Computed values

With transition-state theory on RPBE with r2SCAN+rVV10's prefactor, we obtain for a single W adatom on Cu(111) with In in a quarter of its top layer (remark: not checked against measurements; the adatom is metastable, as it's lower once it enters or rearranges the surface; functionals disagree on its spin; the added element's arrangement is assumed; the prefactor is assumed, and may be tenfold off) an adatom-surface atom exchange rate per path at 25 °C of 18 s⁻¹, an adatom-surface atom exchange rate per path at 100 °C of 2900 s⁻¹, an adatom-surface atom exchange rate per path at 250 °C of 970000 s⁻¹ and an adatom-surface atom exchange rate per path at 400 °C of 2.4e+07 s⁻¹.
With HSE06 ΔSCF on r2SCAN geometries, we obtain for an O atom (neighbours Ga at 1.85 Å (which has 4 O), In at 2.06 Å (5 O), In at 2.14 Å (5 O); 2.33 Å from the defect) at an O vacancy (charge +2; the missing O was bonded to 2 In and 1 Ga; nearest metals In at 2.5 Å, Ga at 2.6 Å, In at 2.6 Å, In at 3.2 Å and In at 3.5 Å) in a-InGaZnO (In:Ga:Zn = 4:1:1) (remark: not checked against measurements; a learned potential made the glass; without the cell's charged background, about 0.2 eV higher per unit of positive charge) an O 1s core-level shift (CLS) from the mean O binding energy in the pristine film of 0.79 eV.
With r2SCAN-D4//ωB97X-D3(BJ), we obtain for the gas-phase ligand exchange AlH(CH3)2 + Si(CH3)3(N(CH3)2) → AlH(N(CH3)2)(CH3) + Si(CH3)4 (remark: not checked against measurements) a heat of reaction ΔH at 298 K of -46.9 kJ mol⁻¹.
Calculations on the reaction Sn(OiPr)4* → Sn vacancy + Sn(OiPr)4(g) at a top Sn atom (originally bonded to 5 O and 1 F) on fluorinated rutile SnO2(110), with 9.3 F per nm² (1.29 nm² cell) with RPBE//r2SCAN+rVV10 (remark: not checked against measurements; a state may be metastable; crowded by its periodic images; sensitive to the slab's thickness) yield an E_des(etch product) of -0.97 eV.
With r2SCAN ΔSCF, we obtain for a silicon–silicon defect pair (Si_La–Si_La) in hexagonal lanthanum sesquioxide (charge 0, atom: O with 1 Si at 1.64 Å and 3 La at 2.51 to 3.27 Å, 1.6 Å from the defect) (remark: such values missed their lab check) a ΔEB(O 1s) relative to the same site in the perfect lattice of 0.80 eV, an O 1s core-level shift with respect to the site-averaged pristine bulk value of 0.93 eV, an initial-state contribution to the O 1s core-level shift relative to the same site in the perfect crystal of 0.14 eV and a final-state contribution to the O 1s core-level shift relative to the same site in the perfect crystal of 0.66 eV.
Calculations on an O atom (bonded to 1 Ga and 2 Zn; 3.73 Å from the defect) at interstitial H (charge +1; as a hydroxyl; nearest metals Zn at 2.4 Å, Ga at 2.4 Å, Zn at 2.6 Å, In at 2.7 Å and Ga at 3.3 Å) in a-InGaZnO (In:Ga:Zn = 1:1:4) with r2SCAN (remark: such values missed their lab check; a learned potential made the glass; includes a lasting rearrangement of the glass) yield a ¹⁷O quadrupole coupling constant (C_Q) of 4.40 MHz and a η (EFG) of 0.10.
With RPBE//r2SCAN+rVV10, we obtain for the reaction 1/2 I2(g) → I(surface) on ZrN(100) + 7.2 I/nm² (adsorbed on the bare surface) (lateral cell area of 0.84 nm²) (remark: not checked against measurements) a mean energy change of the reaction on going from zero to this coverage of -1.21 eV and a coverage-averaged reaction energy, 4.8 nm⁻² → this coverage of -0.17 eV.
Calculations on the band of the antisymmetric Ti-Cl stretch of Cl bonded to Ru and Ti (one mode per cell) at the reacting site before the step TiCl3* → TiCl2* + Cl* (earlier: TiCl4 dissociates at its bond to Cl) on clean Ru(0001) (lateral cell size 1.0 nm²) with r2SCAN+rVV10 (remark: such values missed their lab check in r2SCAN+rVV10) yield a harmonic normal-mode frequency of 347 cm-1.
With r2SCAN, we obtain for a Ga atom (bonded to 4 O; 2.37 Å from the defect) at interstitial H (charge -1; as a hydroxyl; nearest metals Ga at 2.4 Å, Zn at 2.4 Å, Zn at 2.8 Å, Zn at 3.0 Å and Zn at 3.1 Å) in amorphous gallium zinc oxide with an atomic Ga:Zn ratio of 1:5 (remark: not checked against measurements; a learned potential made the glass; metals trap two of the electrons, and in HSE06 such forms are almost never as stable as charge +1; includes a lasting rearrangement of the glass; without the cell's charged background, about 0.2 eV higher per unit of positive charge; with the core hole its sign may differ) a Ga 1s binding energy shift in the initial-state approximation, relative to the Ga mean in the pristine film of 0.30 eV and an initial-state contribution to the Ga 1s binding energy shift, referenced to the same atom with no defect present of 0.11 eV.
Calculations on the polar Pca2₁ phase of ZrO2 with 6.25 cat.% Er and compensating vacancies on 1.56% of O sites ((111) film, -2% biaxial strain, Zr30Er2O63 SQS cell, homogeneous polarization switching via the tetragonal phase) with r2SCAN (remark: not checked against measurements) yield a barrier height for polarization switching of 27.3 meV per formula unit, an energy difference between the reversed and initial states at fixed dopant positions of 13.6 meV per formula unit and a half of the polarisation reversal 2P_s along the c-axis of 49.2 μC/cm2.
With r2SCAN, we obtain for copper dialuminide (I4/mcm) (C16 phase, under uniaxial tensile stress along [110]) (remark: the structure may change to another form before the highest stress; past the first instability in r2SCAN) a [001] lateral strain at a longitudinal tensile strain of 15% of -0.9 %, a [001] lateral strain at a longitudinal tensile strain of 17.5% of -0.7 %, a [001] lateral strain at a longitudinal tensile strain of 20% of -0.3 %, a [001] lateral strain at a longitudinal tensile strain of 22.5% of -0.4 %, a [001] lateral strain at a longitudinal tensile strain of 25% of -1.2 % and a [001] lateral strain at a longitudinal tensile strain of 26.2% of -1.4 %.
With r2SCAN+rVV10 with PBEsol's Born charges and ε∞, we obtain for the 8-formula-unit perovskite SrZrO3 cell containing 1 Sc and 1 Ta in place of Zr atoms (lowest-energy configuration located, stress-free, space-group symmetry P-1, apc ≤ bpc ≤ cpc, clamped single domain at 0 K) (remark: not checked against measurements) a large-signal permittivity along c over ±1 MV/cm of 35.6, a Pc(Ec = 1 MV/cm) − Pc(0) for a field along c of 3.06 μC/cm2 and an energy stored per unit volume in a 1 MV/cm field parallel to c of 1.52 J/cm³.
Calculations on the band of the Si-O stretch of OH bonded to Si (the higher in wavenumber of 2 such; one mode per cell) at the reacting site before the step O-Hf(C5H5)(NMe2)2* → O-HfH(C5H5)(NMe2)* + MeN=CH2 (earlier: HfCp(NMe2)3 binds at O-H and loses NMe2 as HNMe2) on hydroxylated (101) face of α-cristobalite SiO2 with 4.9 OH nm⁻² present as single silanols (lateral cell size 1.6 nm²) with PBEsol (remark: not checked against measurements; rough, from few k-points) yield an IIR per cell (in-plane, x + y) of 150 km/mol.
Calculations on an O atom (neighbours Ga at 1.85 Å (which has 4 O), Zn at 1.91 Å (4 O), In at 2.23 Å (5 O), In at 2.24 Å (6 O); 3.13 Å from the defect) at an O vacancy (charge +2; the missing O was bonded to 1 In and 2 Ga; nearest metals Ga at 1.7 Å, Ga at 2.2 Å, In at 2.3 Å, Zn at 3.1 Å and In at 3.3 Å) in a-InGaZnO (In:Ga:Zn = 2:1:1) with r2SCAN ΔSCF (remark: not checked against measurements; a learned potential made the glass; includes a lasting rearrangement of the glass; without the cell's charged background, about 0.2 eV higher per unit of positive charge) yield an O 1s core-level shift (CLS) from the mean O binding energy in the pristine film of 0.88 eV.
With detailed balance with unit sticking on optB88-vdW//rev-vdW-DF2, we obtain for Al(CH3)3* on Al-terminated D0₂₃ (tI16) ZrAl3(110) (remark: the same calculation in rev-vdW-DF2 missed its lab check on binding energies; some starts fell apart, so it may be short-lived) a log10(k_des/s⁻¹) at 200 °C of 6.4, a log10(k_des/s⁻¹) at 300 °C of 8.4 and a log10(k_des/s⁻¹) at 400 °C of 9.8.
With LAK on r2SCAN geometries, we obtain for a Zn atom (bonded to 4 O; 3.06 Å from the defect) at an O vacancy holding one H (charge +1; as H on metal; the missing O was bonded to 2 In and 1 Ga; nearest metals Ga at 1.7 Å, In at 2.2 Å, In at 2.3 Å, Ga at 3.0 Å and Zn at 3.1 Å) in InGaZnO4 (amorphous, low density, 4.75 g/cm³) (remark: such values missed their lab check; a learned potential made the glass) a nuclear quadrupole coupling constant C_Q of ⁶⁷Zn of 27.0 MHz.
With r2SCAN+rVV10//rev-vdW-DF2, we obtain for CH3 adsorbed on Si-terminated IrSi(011) (axes b < a < c) precovered with 4.4 PF3 per nm² (simulation cell of 1.57 nm² in the surface plane) (remark: the same calculation in rev-vdW-DF2 missed its lab check on clean surfaces) an adsorption energy (negative values indicate binding) of -2.49 eV and a shift in adsorption energy vs. the clean surface (positive if weaker) of 0.22 eV.
Calculations on a platinum dopant on a germanium site (Pt_Ge) in cristobalite-like germanium(IV) selenide (I-42d) with DD-RSH-CAM (remark: a further charge may be stable; a lower state may be missing) yield a q_max (stable charge states) of 1 e.
With ωB97M-V/C-PCM//B3LYP-D4, we obtain for the H2PO4⁻-induced splitting of the Si–N bond of the water-solvated silicon nitride cluster Si(NHSiH3)F2-NHSiH3 (associative attack at 1 molar etchant, with 3 more water molecules included explicitly) (remark: this method missed its lab check) a Gibbs free energy of the product complex relative to the separated reactants at 25 °C of -35.1 kJ mol⁻¹.
With r2SCAN, we obtain for amorphous Ni55W45 with one added B atom (seeded in the largest open-volume sites and relaxed, site-averaged) (remark: a learned potential made the glass) a Bader charge of B at the saddle point of the lowest-barrier hop of -0.53 e, an atomic volume of B from Bader analysis, saddle point of the easiest hop of 8.4 Å^3, a B magnetic moment at the saddle point of the easiest hop of 0 μ_B and a d_min(B–X), X = any atom, at the lowest-energy-barrier saddle point of 1.89 angstrom.
With ωB97M-V/SMD//B3LYP-D4, we obtain for germanium Ge-Ge bond oxidation (aqueous, oxidizer H2O2, cluster model Ge(OH)F2-GeH3) (reactants plus 3 explicit H2O, etchant conc. 1 M, multistep oxidative route) (remark: this method missed its lab check; in ωB97M-V/SMD it lies below a neighboring minimum, so is no barrier from that side) a relative free energy of the second transition structure (H transfer) at 25 °C, with the sum of the isolated reactants set to zero of 26.9 kJ mol⁻¹.
With r2SCAN+rVV10 on rev-vdW-DF2 geometries, we obtain for an ordered monolayer of the thiol C10H5F17S (R-SH → RS* + ½ H2, R = 1H,1H,2H,2H-perfluorodecyl) on bare θ-TaN(0001), Ta termination (Γ = 2.69 molecules nm⁻², 1/cell) (remark: not checked against measurements) a work function of the bare surface of 5.24 eV.
With transition-state theory on ωB97M-V//r2SCAN+rVV10, we obtain for the ligand transfer F* + SiCl3(CH3) → Cl* + SiFCl2(CH3), which hands Cl to a top La atom (originally bonded to 9 F) on LaF3(0001) slab (lateral cell area of 1.33 nm²) (remark: r2SCAN+rVV10 missed its lab check on barriers; other bonds change too) a log10 r (r in s⁻¹ per free site) from the gas phase at 1 Torr, 250 °C of 4.1, a log10 r (r in s⁻¹ per free site) from the gas phase at 1 Torr, 350 °C of 3.6, a base-10 logarithm of the forward rate constant in s⁻¹ at 150 °C, with the adsorbed state as the initial state of 10.0, a base-10 logarithm of the forward rate constant in s⁻¹ at 250 °C, with the adsorbed state as the initial state of 10.6 and a base-10 logarithm of the forward rate constant in s⁻¹ at 350 °C, with the adsorbed state as the initial state of 11.0.
With r2SCAN (VASP), we obtain for Ga on Ag's site at the coherent twin boundary on (111) in Ag (Fm-3m) (remark: this method missed its lab check) a change in fault energy per 1% of sites, estimated for a dilute random solid solution of -0.6 mJ/m².